According to SCAN+rVV10, Cu2VTe2S2 (Cmm2) has an average volume per atom of 23 Å^3/atom. At the r²SCAN level, wolframite-type scandium tantalate (-3% [010] uniaxial strain, lateral dimensions fixed) shows a strain energy of 8.926 meV per atom and a σ$_{uniaxial}$ (tensile > 0) of -8.247 GPa. According to GGA-PBEsol, ordered Mg$_{0.25}$Cd$_{0.75}$Te (Pmm2) (remark: doubtful) has a static k value of 11. According to HSE, SrCa2AuN (P4/mmm) (remark: doubtful: it includes the strain energy of another functional's geometry) has an enthalpy of formation of -0.6 eV/atom.